Calculated properties

MACE-MPA-0+D3(BJ) (machine-learned potential) gives ordered In0.5Ga0.5Se (No. 164) a Hill shear modulus of 18.14 GPa, a VRH Young's modulus of 46.04 GPa, a stiffness matrix element C11 of 76.96 GPa, a stiffness matrix element C12 of 27.22 GPa, a stiffness matrix element C13 of 11.95 GPa and a stiffness matrix element C33 of 52.49 GPa.
GFN1-xTB (tight binding) gives Al6BGaP8 (No. 1) a Hill shear modulus of 38.93 GPa, a VRH Young's modulus of 99.42 GPa, an ω_max(Γ) of the simulation cell of 473.9 cm^-1, a GaAl3P4–BAl3P4 mixing energy (Cc endmembers as reference) of 7.874 meV/atom, an isotropic Poisson ratio (VRH) of 0.277 and a calculated Vickers hardness (empirical relation) of 5.878 GPa.
PET-MAD-S 1.6 (machine-learned potential) predicts that CN2Ti3 (No. 164) has a Hill shear modulus of 165.9 GPa, a VRH Young's modulus of 408.1 GPa, a stiffness matrix element C11 of 466.3 GPa, a stiffness matrix element C12 of 139.7 GPa, a stiffness matrix element C13 of 155.4 GPa and a stiffness matrix element C33 of 433.5 GPa.
SevenNet-l3i5 (machine-learned potential) predicts that S7TeVZr (No. 1) has a Hill shear modulus of 23.93 GPa, a VRH Young's modulus of 59.17 GPa, an ω_max(Γ) of the simulation cell of 325.6 cm^-1 and a ZrVTe8–ZrVS8 mixing energy (P422 endmembers as reference) of -16.47 meV/atom.